Simulation summary

Calculations on TiV2Mn3 (P4/mmm) with DFT-r2SCAN yield a site moments (Ti) of -0.92 μB and a site moments (V) of -1.84 μB. Calculations on YCuW2O8 (P2/c) with DFT-r2SCAN yield a shear modulus of 37.3 GPa, a Young's modulus of 99.8 GPa, a Poisson ratio of 0.34, a density of 7.35 g/cm³, a hydrostatic bulk modulus of 86.8 GPa and a universal anisotropy index of 2.6. Calculations on Hf2Sb3Te (Cm) with r²SCAN+rVV10 yield a states at Fermi level with spin-orbit coupling of 0.39 per eV per atom. With DFT-r2SCAN, we obtain for Sc2MnCuGa4 (Amm2) a formation energy of -0.48 eV/atom. Calculations on CaNiIrP2 (I-4m2) with DFT-r2SCAN yield a mean interband ε2 from 800 to 2500 nm of 32. With DFT-r2SCAN, we obtain for Sr2AgAu3Sn4 (P-4m2) a resistivity times mean free path along worst axis of 22.5 ×10⁻¹⁶ Ω m². Calculations on V6Ni16Si7 (Fm-3m) with DFT-r2SCAN yield a volume of 11.5 Å³/atom. With DFT-r2SCAN, we obtain for LaPdZn2Al (Imm2) a field gradient Vzz (La) of 7.86 ×10²¹ V/m², a field gradient's asymmetry (La) of 0.27, a quadrupole coupling size (La) of 39.2 MHz, a highest NQR line (La) of 8.33 MHz, a field gradient Vzz (Pd) of -3.66 ×10²¹ V/m² and a field gradient's asymmetry (Pd) of 0.50. With DFT-r2SCAN, we obtain for coesite (silicon(IV) oxide) an elastic constant (C46) of -11.2 GPa. Calculations on ZrCoZnIn (F-43m) with DFT-r2SCAN yield a log moment slope with log volume of 2.32 and a hydrostatic bulk modulus of 113 GPa. Calculations on MgIr2Al (Fm-3m) with DFT-r2SCAN yield a volume of 13.9 Å³/atom. With DFT-r2SCAN, we obtain for Ti2TaPt5 (Ibam) a quadrupole coupling size (Ta) of 1019 MHz and a highest NQR line (Ta) of 213 MHz. Calculations on FeNi8Pd3 (Pm) with DFT-r2SCAN yield a plasma frequency of 4.87 eV, a rms Fermi velocity of 3.50 ×10⁵ m/s, a resistivity times mean free path of 10.7 ×10⁻¹⁶ Ω m², a lowest plasma frequency of 4.09 eV, a highest plasma frequency of 5.98 eV and a resistivity times mean free path along best axis of 5.86 ×10⁻¹⁶ Ω m². With r²SCAN+rVV10, we obtain for CuGeSe3 (C2/m) a unscreened plasma energy of free electrons of 2.29 eV, a least unscreened plasma energy over polarisations of 0.97 eV, a lowest plasmon of 18.40 eV, a sunlight absorbed by an opaque piece of 66 %, a daylight through a 10 nm film of 49 % and a width of hyperbolic range of 0.15 eV. With r²SCAN+U, we obtain for Sr3Ca5Mn5Ti3O24 (P1) an elastic constant (C24) of 1.0 GPa, an elastic constant (C25) of 0.2 GPa, an elastic constant (C26) of -2.4 GPa, an elastic constant (C34) of -5.2 GPa, an elastic constant (C35) of -3.4 GPa and an elastic constant (C36) of -2.1 GPa. Calculations on K4NaCuO2Se (P4/mmm) with r²SCAN+rVV10 yield an energy above hull of 32 meV/atom, a cohesive energy of 3.16 eV/atom and a density of 2.57 g/cm³.